Simulation summary

Within PBEsol on HSE06 geometries, a Ca atom occupying an Al lattice site complexed with an O vacancy in alpha-Al$_2$O$_3$ in R$\bar{3}$c, rhombohedral (charge +2, spin 1/2, about C1 symmetry, nucleus: Al with 6 O at 1.85 to 1.95 Å, 1.94 Å from the atom with the most spin) (remark: the isotropic part lacks core polarization) is found to have a ²⁷Al isotropic hyperfine coupling constant of -12.9 MHz and a ²⁷Al anisotropic hyperfine constant b (A∥ = a + 2b) of 0.64 MHz.

Within DFT-HSE06, a Ga atom occupying an Al lattice site complexed with the N self-interstitial in wurtzite AlN in P6$_3$mc, hexagonal (charge +1, spin 1, about Cs symmetry, nucleus: Al with 4 N at 1.85 to 1.90 Å, 1.9 Å from the atom with the most spin) (remark: the isotropic part lacks core polarization) is found to have a ²⁷Al isotropic hyperfine coupling constant of 21.3 MHz and a ²⁷Al anisotropic hyperfine constant b (A∥ = a + 2b) of 4.29 MHz.